Simulation summary

[harmonic transition-state theory on r2SCAN+rVV10//rev-vdW-DF2] MoI4* → MoI3* + I* on Cl-precovered, Si-terminated Mo3Si(110) (7.4 Cl/nm²), A = 1.35 nm² (remark: the same calculation in rev-vdW-DF2 missed its lab check on clean surfaces' barriers; the layer rearranges into a higher form than its reference, and a lower one may exist; may be too fast, as any rise to the separated fragments isn't counted): log10 of the rate constant of the forward reaction in s⁻¹ at 200 °C = 9.7, log10 of the rate constant of the forward reaction in s⁻¹ at 300 °C = 10.2, log10 of the rate constant of the forward reaction in s⁻¹ at 400 °C = 10.5
[RPBE on rescaled r2SCAN geometries] additional O atom in a-TiB2, averaged over structural models, ZPE neglected (remark: not checked against measurements; the glass itself settled at a site, which makes this unsure; a most stable site has a host atom moved to another place, and a lower one may have been missed; a learned potential made the glass): dissolution energy per atom from gaseous triplet O2 at the most stable site = -3.17 eV
[transition-state theory on PBEsol] a single Al adatom at an A step (with a square microfacet) of Ti(0001) (remark: the same calculation in r2SCAN+rVV10 missed its lab check on barriers; the prefactor is assumed, and may be tenfold off): step-edge exchange rate per path for adatom descent at 25 °C = 2.4e+08 s⁻¹, step-edge exchange rate per path for adatom descent at 100 °C = 1.7e+09 s⁻¹, step-edge exchange rate per path for adatom descent at 250 °C = 1.6e+10 s⁻¹, step-edge exchange rate per path for adatom descent at 400 °C = 5.5e+10 s⁻¹
[DFT-r2SCAN] a-InGaO (In:Ga = 1:5), O atom (bonded to 3 Ga; 3.98 Å from the defect) at an O vacancy holding one H (charge +1; as H on metal; the missing O was bonded to 3 Ga; nearest metals Ga at 1.7 Å, Ga at 2.1 Å, Ga at 2.2 Å, Ga at 3.4 Å and Ga at 3.6 Å) (remark: not checked against measurements; a learned potential made the glass; the structure isn't a minimum in HSE06; without the cell's charged background, about 0.2 eV higher per unit of positive charge; with the core hole its sign may differ): initial-state ΔBE(O 1s) vs. the O mean in the defect-free film = 0.44 eV, O 1s BE shift (initial state only, same atom, defective minus pristine) = 0.03 eV
[r2SCAN with HSE06 band edges] YAl3N4 [Cm, #8], O_i center, alloy with ordered site occupancies (remark: a lower state may be missing; not converged with the cell's size; the host's gap may be too narrow): transition level ε(0/2+) measured from the VBM = 0.67 eV, transition level ε(0/2+) measured down from the CBM = 3.04 eV
[DFT-HSE06] near-interface V_N–H defect in the Al2O3/GaN(0001) stack, N-face GaN(000-1)/Al2O3, interface no. 2, 0.9 Å on the GaN side (remark: one site in one model; the passivant doesn't stay bonded at the defect): M_tot (spin) for charge state +3 = 1 μB, nearest-neighbor distance of the H atom, to N, charge state +3 = 1.021 Å, atomic charge of H in the intrinsic atomic orbital basis, charge state +3 = 0.30 e, largest atomic Hirshfeld spin population, on Ga, charge state +3 = 0.19 μB
[rev-vdW-DF2] monolayer PtS2 on a polar monolayer of CuBiP2S6, √3×√3 on 1×1 cells, rotated by 30°, the polar layer strained to fit, as the polar layer's dipole switches from away from PtS2 to toward it (remark: not checked against measurements): energy change per unit area = -1.15 meV/Å², Δ[φ(vacuum above) − φ(vacuum below)] = 0.591 V, change in the interlayer electrostatic potential offset (mean over PtS2 atoms minus mean over polar-layer atoms) = 0.336 V
[DFT-PBEsol] W at the coincidence interface of Cu(111) with Ru(0001), one solute atom per 0.72 nm², matched at 13:12 surface cells, rotated by 16.1°, Ru strained by -2.7% and -2.7% (remark: the same calculation in r2SCAN missed its lab check; an idealized interface, with no sites tried inside the Ru; the conductor would break within itself first): Rice-Wang change in work of separation per solute atom, solute on the Cu fracture surface (negative if embrittling) = 1.14 eV
[PBEsol on r2SCAN+rVV10 geometries] shorted PbTiO3-based FeCAP (P4mm phase, (001) orientation) with Rh(001) electrodes, film 16 cation planes thick, bottom/top terminal layers TiO2/PbO, fcc Rh electrodes adopting the film's in-plane lattice parameter, abrupt, single-domain (remark: not checked against measurements; carriers spilled into the film in r2SCAN+rVV10, so barriers and fields reflect a pinned band edge, not the interface): shift in the average of the top and bottom electron barriers on switching the polarization from down to up = 0.53 eV
[HSE06-D3(BJ)//r2SCAN+rVV10] (100) LiF, ligand transfer F* + AlCl(CH3)2 → Cl* + AlF(CH3)2, which hands Cl to a top Li atom (originally bonded to 5 F), cell area 1.18 nm² (remark: not checked against measurements): reactant adsorption energy before reaction (negative means binding) = -1.65 eV, E_rxn, isolated reactants to isolated products = -0.05 eV
[CCSD(T)//ωB97X-D3(BJ)] gas-phase reaction B(CH3)3 + PH3 → CH3B(CH3)PH2 + CH4 (remark: the same calculation in ωB97M-V missed its lab check on activation energies): ΔH‡ (298 K, singlet path, vs. separated reactants) = 115.4 kJ/mol
[r2SCAN+rVV10 on rescaled rev-vdW-DF2 geometries] Zr incorporated at one Ru lattice site in the surface plane of RuAl(110) with mixed Al–Ru termination (remark: the same calculation in rev-vdW-DF2 missed its lab check on pure metals; the slab may have a lower magnetic state): substitution energy E_sub (Zr on the Ru site, elemental solid reference states) = -0.79 eV, seg. energy (ref. like site at depth 4.2 Å, negative favors this site) = -1.12 eV
[DFT-HSE06] cubic indium phosphide [F-43m, #216], Pt_In center, charge +1, spin 1, about Cs symmetry, nucleus: In with 4 P at 2.55 to 2.59 Å, 4.18 Å from the atom with the most spin, mean of 2 alike (remark: the ground state is unsure; the isotropic part lacks core polarization): isotropic hyperfine coupling constant a_iso for ¹¹⁵In = 16.3 MHz, anisotropic ¹¹⁵In hyperfine interaction constant b (A∥ = a + 2b) = 6.13 MHz
[DD-PBE0 on HSE06 geometries] 4H-silicon carbide, Nb_Si center, 4H polytype, charge 0, spin 1/2, on the quasi-cubic site of Si, about C1 symmetry, nucleus: Si with 4 C at 1.86 to 1.91 Å, 3.02 Å from the atom with the most spin (remark: not fully relaxed): net unpaired spin inside the atomic Voronoi polyhedron = 0.014 electrons
[r2SCAN-D4/SMD//B3LYP-D4] Si-H bond of Si(SiH3)2(OH)-H, a model cluster for silicon, oxidized by aqueous H2O2 in the presence of HCl, 1 mol dm⁻³ preassociated etchant, 3 further water molecules treated explicitly, oxidation in more than one elementary step (remark: this method missed its lab check): ΔG of the product complex vs. separated reactants (25 °C) = -428.5 kJ/mol
[r2SCAN+rVV10] hydroxylated α-cristobalite SiO2(101) (single silanols, 4.9 OH/nm²), band of the bend of OH bonded to Si (mixed with the Si-O stretch of OH bonded to Si; motion of the slab's own bonds; the higher in wavenumber of 2 such; 4 modes per cell), simulation cell of 1.6 nm² (remark: such values missed their lab check in r2SCAN+rVV10): intensity-weighted average harmonic wavenumber = 986 cm-1